DFT results

Compound & Symmetry & Case & Method & Atomic volume [Å³ per atom] \\
\hline
NiPdFe3Co & Pm & - & PBEsol & 11.7 \\
CoVSiGe & Pmm2 & (1+1) SL & GAM & 12.1 \\
dizirconium carbide & P-3m1 & - & SCAN+rVV10 & 17.3 \\
AuAgPt6 & P4/mmm & (3+3) SL & PBEsol & 15.4 \\
NbTa & R-3m & - & SevenNet-l3i5 (machine-learned potential) & 18.8 \\
Ir2TiHf & Pmma & (4+4) SL & r2SCAN & 16.1 \\
WNbC2 & Pmm2 & (1+1) SL & r2SCAN & 11.0 \\
W2VSi3C6 & P3m1 & - & r2SCAN & 11.4 \\